{"formula": "CsVP2S7", "sg": "C2", "case": "Sb substituting for P, 1 in 6", "xc": "r²SCAN+D3(BJ)", "remark": "doubtful: it includes the strain energy of another functional's geometry", "substitution energy E_sub [eV]": 1.64}
{"formula": "Ti2CoCu3Al2", "sg": "Pm", "case": "In substituting for Al (5-fold site), 25% In", "xc": "OFR2", "electronic density of states near the Fermi level (within about 0.4 eV) [states/eV per atom]": 0.690}
{"formula": "CoTeI", "case": "neutral iodine vacancy (V_{I}) in a sheet, 36-atom cell", "xc": "r²SCAN", "work function [eV]": 5.16}
{"formula": "CaPt5Sb", "sg": "P-1", "xc": "r²SCAN", "electronic density of states near the Fermi level (within about 0.4 eV) [states/eV per atom]": 0.596}
{"formula": "ordered MoVS2.5Se1.5", "sg": "P1", "case": "scandium-on-molybdenum substitution (Sc_{Mo}) (next to 3 S and 3 Se), 1 in 4", "xc": "r²SCAN+D3(BJ)", "remark": "doubtful: the cells may be in different spin or electronic states, so their differences needn't come from the stated change", "electronic density of states near the Fermi level (within about 0.4 eV) [states/eV per atom]": 0.420}
{"formula": "CaF2", "sg": "Pnma", "case": "cerium-on-calcium substitution (Ce_{Ca}), 1 in 8", "xc": "TM", "calculated widest gap in the density of states around E_F [eV]": 7.356, "calculated occupied-unoccupied gap [eV]": 0.000, "experimental value": "undoped CaF2 (fluorite, Fm-3m): band gap 12.0 eV"}
{"formula": "delafossite CuAlO2", "sg": "R-3m", "case": "Re substituting for Cu, 1 in 16", "xc": "r²SCAN", "substitution energy E_sub [eV]": 3.44}
{"formula": "UPtAl", "sg": "P-62m", "case": "neutral uranium-on-platinum antisite (U_{Pt}) (next to 3 Al and 6 U), 27-atom cell, from the pure elements", "xc": "r²SCAN", "remark": "doubtful: it includes the strain energy of another functional's geometry", "defect formation energy [eV]": 3.28}
{"formula": "FeCoNiAu3", "sg": "Pm", "xc": "EAM (force field)", "remark": "doubtful: it relaxed to a cell whose proportions differ from the given one's by over 8%", "volume [Å^3/atom]": 14.1}
{"formula": "CsLuTe2", "sg": "R-3m", "xc": "HSE06", "calculated widest gap in the density of states around E_F [eV]": 1.995, "calculated occupied-unoccupied gap [eV]": 1.995}
{"formula": "K4BiSb3S4Se4", "sg": "Cm", "xc": "TM", "remark": "doubtful: it includes the strain energy of another functional's geometry", "formation energy [eV atom⁻¹]": -0.77}
{"formula": "AgCu2PS4", "sg": "Pmn21", "case": "carbon-on-sulfur substitution (C_{S}) (site 1 of 3), 1 in 16", "xc": "PBEsol", "remark": "doubtful: the moment doesn't fit the electron count, so bands are partly filled on this k-mesh", "total spin moment m_s of the cell [μB]": 1.766, "largest local magnetic moment (spin contribution) [μB]": 0.299}
{"formula": "MgLa2HfO6", "sg": "R-3", "case": "(11-20)-oriented surface, 5.7 Å film", "xc": "r²SCAN", "electron affinity χ [eV]": 1.65}
{"formula": "V2Pt", "sg": "I4/mmm", "case": "(110) surface, 9.3 Å film", "xc": "PBEsol", "work function [eV]": 4.63}
{"formula": "ordered W0.5Mo0.5Si", "sg": "P4mm", "case": "(110)-oriented surface, 11.2 Å film", "xc": "HSE06", "remark": "doubtful: it includes the strain energy of another functional's geometry", "surface energy [J/m²]": 2.49}
{"formula": "La6Ag3Au", "sg": "Amm2", "xc": "r²SCAN", "average distance between Ag and its 8 nearest neighbours [angstrom]": 3.290}